Computed values

At the r2SCAN+U level, the (221) surface of Gd2MoO6 (space group C2/c) shows an E_surf of 0.9 J m-2.
According to r2SCAN, Ir4BeGa3 (space group P4/mmm, #123) has a formation energy of -0.5 eV/atom.